Calculated properties

LiSr₂BiO [P4/mmm] / r2SCAN meta-GGA / theoretical band gap 0.28 eV
rutile niobium dioxide [P4₂/mnm], cell parameters taken from MoO₂ / PBEsol+SOC / theoretical band gap 0.00 eV [lab value: unstrained NbO2 (I41/a): band gap 0.88 eV]
RbHBrI [Pm], cell parameters taken from CsHBrI / HSE06 hybrid DFT / theoretical smallest direct gap 4.551 eV
Al₄BiAsSb₂ [R3m] / r2SCAN meta-GGA (remark: without LO-TO splitting) / top optical phonon 355 cm⁻¹